Simulation summary

At the r2SCAN-D4//ωB97X-D3(BJ) level, the reactant complex of the gas-phase protolysis Ta(NH2)I4 + NH3 → Ta(NH2)2I3 + HI (singlet) (remark: not checked against measurements) shows an enthalpy at 298 K relative to the separated reactants of -90.1 kJ/mol.